First-principles data

optB88-vdW gives Zr2Mo3Ir (space group R-3m) (+1.5% shear strain between [11-20] and [1-100]) a D(E) averaged from about 0.2 eV below to about 0.2 eV above EF of 0.800 states/eV per atom, a strain energy of 0.774 meV atom⁻¹ and a shearing stress (τ) of 0.896 GPa.
r²SCAN gives RuPtAgAl (space group F-43m, no. 216) a D(E) averaged from about 0.2 eV below to about 0.2 eV above EF of 0.876 states/eV per atom and an average Fermi velocity of 3.699 10⁵ m/s.
PBEsol predicts that Ba3MgO (space group Pm-3m, no. 221) has a D(E) averaged from about 0.2 eV below to about 0.2 eV above EF of 1.016 states/eV per atom, a G_VRH of 12.90 GPa, a VRH Young's modulus of 33.79 GPa, an elastic modulus C11 of 38.46 GPa, an elastic modulus C12 of 25.13 GPa and an elastic modulus C44 of 20.04 GPa.
PBEsol predicts that Zr2Au3 (space group P4/nmm, no. 129) has a D(E) averaged from about 0.2 eV below to about 0.2 eV above EF of 0.475 states/eV per atom, a G_VRH of 57.37 GPa, a VRH Young's modulus of 153.5 GPa, an elastic modulus C11 of 190.7 GPa, an elastic modulus C12 of 152.0 GPa and an elastic modulus C13 of 118.9 GPa.
LDA predicts that Y6InBiO2 (space group Fm-3m, no. 225) (-0.5% uniaxial strain along [110]) has a D(E) averaged from about 0.2 eV below to about 0.2 eV above EF of 0.852 states/eV per atom, a strain energy of 0.143 meV atom⁻¹ and a tension-positive uniaxial stress of -0.480 GPa.
LDA (VWN) predicts that CoPtW2P4 (space group P-3m1) has a D(E) averaged from about 0.2 eV below to about 0.2 eV above EF of 0.327 states/eV per atom.
rMS-RPBEl gives Ta2WTi (space group Fm-3m, no. 225) a D(E) averaged from about 0.2 eV below to about 0.2 eV above EF of 1.441 states/eV per atom and an average Fermi velocity of 4.653 10⁵ m/s.
N12 gives VNi6Cd (space group P4/mmm, no. 123) a D(E) averaged from about 0.2 eV below to about 0.2 eV above EF of 0.864 states/eV per atom.
PBEsol gives LaRuZnB2 (space group I-4m2, no. 119) a D(E) averaged from about 0.2 eV below to about 0.2 eV above EF of 0.669 states/eV per atom, a G_VRH of 66.51 GPa, a VRH Young's modulus of 168.9 GPa, an elastic modulus C11 of 227.2 GPa, an elastic modulus C12 of 90.81 GPa and an elastic modulus C13 of 82.14 GPa.
SOGGA predicts that D022 Pd3In has a D(E) averaged from about 0.2 eV below to about 0.2 eV above EF of 0.446 states/eV per atom and an average Fermi velocity of 5.913 10⁵ m/s.
r²SCAN gives SrPtZn (space group P63/mmc) (remark: doubtful) a D(E) averaged from about 0.2 eV below to about 0.2 eV above EF of 0.355 states/eV per atom.
PBEsol gives SrLaSi2 (space group Cmcm, no. 63) a D(E) averaged from about 0.2 eV below to about 0.2 eV above EF of 0.642 states/eV per atom, a G_VRH of 39.18 GPa, a VRH Young's modulus of 94.21 GPa, a Hill-averaged Poisson ratio of 0.202, a longitudinal sound velocity vl (polycrystalline) of 4.822 km/s and a S-wave velocity of the polycrystalline material of 2.946 km/s.
PBEsol predicts that Y2In2S (space group R-3m, no. 166) has a D(E) averaged from about 0.2 eV below to about 0.2 eV above EF of 0.619 states/eV per atom.
rVV10 gives Nb5Zn (space group P-62m, no. 189) a D(E) averaged from about 0.2 eV below to about 0.2 eV above EF of 1.288 states/eV per atom.
rev-vdW-DF2 predicts that WMoRuPt (space group Ama2, no. 40) (on the lattice of NbMoRuPt) has a D(E) averaged from about 0.2 eV below to about 0.2 eV above EF of 0.779 states/eV per atom.
vdW-DF-cx predicts that LaTi2Ni (space group P4/mmm, no. 123) has a D(E) averaged from about 0.2 eV below to about 0.2 eV above EF of 1.383 states/eV per atom.
PBEsol predicts that HfPtCuSi2 (space group I-4m2) has a D(E) averaged from about 0.2 eV below to about 0.2 eV above EF of 0.245 states/eV per atom, a G_VRH of 69.26 GPa, a VRH Young's modulus of 184.7 GPa, an elastic modulus C11 of 235.6 GPa, an elastic modulus C12 of 146.1 GPa and an elastic modulus C13 of 152.0 GPa.
HSE06 gives Mg2Ni3Si Laves phase a D(E) averaged from about 0.2 eV below to about 0.2 eV above EF of 0.253 states/eV per atom.
HSE06 predicts that LaMnFePb2 (space group I-4m2) (remark: not the ground state) has a D(E) averaged from about 0.2 eV below to about 0.2 eV above EF of 0.362 states/eV per atom, a near-EF spin polarization of -30.73 % and a largest local spin magnetic moment μ_spin of 4.409 Bohr magnetons.
PBEsol predicts that CaLaAgGa (space group F-43m, no. 216) has a D(E) averaged from about 0.2 eV below to about 0.2 eV above EF of 0.674 states/eV per atom, an average Fermi velocity of 4.416 10⁵ m/s, a G_VRH of 24.02 GPa, a VRH Young's modulus of 62.55 GPa, an elastic modulus C11 of 72.49 GPa and an elastic modulus C12 of 42.81 GPa.
HSE06 predicts that RhPt2Zn (space group Cmmm) (-1.5% biaxial strain in the (001) plane) has a D(E) averaged from about 0.2 eV below to about 0.2 eV above EF of 0.569 states/eV per atom, an average Fermi velocity of 6.231 10⁵ m/s and a half-trace of the in-plane stress tensor (compression negative) of -5.789 GPa.
HISS predicts that Sn3S2Se2Te2 (space group P3m1, no. 156) (on the lattice of Pt3S2Se2Te2) has a D(E) averaged from about 0.2 eV below to about 0.2 eV above EF of 0.105 states/eV per atom.
HSE12s predicts that SrHg2Ga2 (space group I4/mmm, no. 139) has a D(E) averaged from about 0.2 eV below to about 0.2 eV above EF of 0.378 states/eV per atom.
r²SCAN gives WRhAl (space group P3112, no. 151) a D(E) averaged from about 0.2 eV below to about 0.2 eV above EF of 0.533 states/eV per atom.